When a missing As atom in tilasite (CaMg(AsO₄)F) is calculated with r2SCAN with HSE06 band edges, the N_unpaired (q = -3) is 0.00, the N_unpaired (q = -4) is 1 and the N_unpaired (q = -5) is 0.00. When Al3 C3 Y1 (0001) (P6₃/mmc) (terminated by half a plane of Y, with C beneath) is calculated with r²SCAN, the displacement of surface yttrium atoms away from the middle of the slab is -0.38 angstrom. We ran HSE06 on a missing In atom in cubic indium germanate and found that its transition level ε(2+/3+) measured from the VBM is 0.49 eV, its transition level ε(2+/3+) measured down from the CBM is 2.60 eV, its transition level ε(3−/0) measured from the VBM is 1.30 eV and its transition level ε(3−/0) measured down from the CBM is 1.78 eV. We ran r²SCAN on L12 NbRu₃ (1 1 0) (Pm-3m) (terminated by half a plane of Ru, with NbRu beneath) and found that its displacement of surface ruthenium atoms away from the middle of the slab is -0.17 angstrom. We ran r2SCAN with HSE06 band edges on substitutional F on the S site in monoclinic gallium(III) sulfide (Cc) (site at 0.2 0.09 0.63, multiplicity 4, Wyckoff letter a) and found that its transition level ε(−/+) measured from the VBM is 1.87 eV and its transition level ε(−/+) measured down from the CBM is 1.08 eV. We ran HSE06 on substitutional Be on the B site adjacent to a missing As atom in cubic boron arsenide (F-43m) (remark: Be_B–v_As(-1) can rearrange into a lower defect; Be_B–v_As can rearrange into a lower defect; shallow levels aren't counted) and found that its minimum stable defect charge q is -1 e. We ran HSE06 on As hopping between interstitial positions in monoclinic hafnium oxide (+3 charge state) (remark: this method missed its lab check) and found that its Em along [1 0 1] is 3.39 eV. When Ho on Sr's site in KSrCoH6 (F-43m) (in equilibrium with the phases into which the crystal would decompose) is calculated with r2SCAN with HSE06 band edges (remark: further charges may be stable), the E_form at the VBM (q = +1) is -2.31 eV. We ran r²SCAN on H4 Rb2 Zn1 (0 0 1) (Pnma) (Rb-terminated, with 2 H beneath) and found that its surface formation energy is 0.21 J m⁻². We ran r2SCAN with HSE06 band edges on substitutional Mg on the Al site in luzonite-type Ga₃AlAs₄ and found that its transition level ε(−/0) measured from the VBM is 0.04 eV and its transition level ε(−/0) measured down from the CBM is 1.62 eV. We ran r2SCAN+U on the (100) surface of MnOF (C2/m) (ending in F over Mn2O2, from the bulk band edges) and found that its EA is 6.03 eV. We ran r2SCAN with HSE06 band edges on a S antisite on the Te site in Cu2 In2 S3 Te1 (C2) (at the defect's most favorable μ limit) and found that its E_form at the VBM (q = 0) is -0.08 eV. When C3 Cr2 Sm2 (0 0 1) (C2/m) (Sm-terminated, with C beneath) is calculated with r²SCAN, the surface formation energy is 1.29 J m⁻². We ran r²SCAN on Al5 Ca1 Cu2 (1 0 3) (Immm) (Cu-terminated, with 2 Al beneath) and found that its direction-averaged surface stress (tensile positive) is 1.2 N/m. When Tl on Se's site in Tl2HfSe3 (P21/m) (site 2e at 0.45 0.25 0.29) is calculated with r2SCAN+rVV10 with HSE06 band edges (remark: further charges may be stable), the zero-phonon line for electron capture in charge state +2 is 0.58 eV, the Franck–Condon relaxation energy on electron trapping by the +2 charge state is 0.25 eV, the mean energy of the phonons coupled to electron capture by a center of charge +2 is 12 meV, the lower bound to the Huang-Rhys S factor for electron capture at a centre in charge state +2 is 20.9, the classical ΔEb for nonradiative electron capture at charge +2 is 0.11 eV and the emission peak energy for radiative electron capture in charge state +2 is 0.33 eV. We ran r2SCAN+rVV10 with HSE06 band edges on substitutional Ho on the Th site in Rb2 S4 Sr1 Th1 (P2/m) and found that its zero-phonon line for electron capture in charge state 0 is 2.32 eV, its Franck–Condon relaxation energy on electron trapping by the 0 charge state is 0.64 eV, its mean energy of the phonons coupled to electron capture by a center of charge 0 is 21 meV, its lower bound to the Huang-Rhys S factor for electron capture at a centre in charge state 0 is 30.4, its classical ΔEb for nonradiative electron capture at charge 0 is 1.10 eV and its emission peak energy for radiative electron capture in charge state 0 is 1.68 eV. We ran r2SCAN with HSE06 band edges on a missing Sn atom in stannite Cu₂HgSnS₄ and found that its N_unpaired (q = +2) is 0.00, its N_unpaired (q = +1) is 1, its N_unpaired (q = -1) is 1 and its N_unpaired (q = -2) is 0.00. We ran r²SCAN on substitutional Sc on the Ga site adjacent to interstitial Ga in wurtzite gallium nitride (remark: Sc_Ga–Ga_i(+1) has rearranged away from the named sites) and found that its association energy (energy released on pairing) for (Sc_Ga–Gaᵢ)⁺ from Sc_Ga⁰ + Gaᵢ⁺ is 0.45 eV. When a dilute Si solute in Ca3Ag8 (Im-3m) is calculated with r²SCAN (remark: it replaces Ag), the dissolution enthalpy under solute-saturated conditions is 0.46 eV and the misfit volume ΔV is -7.5 Å³ per solute atom. When O vacancy in Bi4Ti3O12 (Pc) (site 2a at 0.57 0.46 0.67) is calculated with r2SCAN with HSE06 band edges (remark: further charges may be stable), the transition level ε(0/2+) measured from the VBM is 2.96 eV and the transition level ε(0/2+) measured down from the CBM is 0.87 eV. We ran r2SCAN+rVV10 on Au1 La1 S1 Sr1 Te2 (1 0 0) (Cmcm) (Au1 La1 S1 Sr1 Te2-terminated, with Au1 La1 S1 Sr1 Te2 beneath, from the bulk band edges) and found that its ionization energy is 4.43 eV. We ran r2SCAN+rVV10 on Dy1 H6 O6 P3 (C2/m) (remark: 4f levels left out) and found that its theoretical monolayer bandgap Eg is 5.84 eV and its theoretical monolayer direct band gap is 5.86 eV. When Sb vacancy in Ba2LaSbO6 (R-3) is calculated with r2SCAN with HSE06 band edges (remark: further charges may be stable), the N_unpaired (q = +3) is 2, the N_unpaired (q = +2) is 1, the N_unpaired (q = +1) is 0.00, the N_unpaired (q = -1) is 0.00, the N_unpaired (q = -3) is 0.00 and the N_unpaired (q = -5) is 0.00. When the (110) surface of Y2(CN2)3 (C2/m) (ending in CN2 over Y, from the bulk band edges) is calculated with HSE06, the EA is 2.86 eV.